* LiRhIn4 [I4/mcm]: r2SCAN+rVV10 total magnetic moment per atom 0.00 μ_B/atom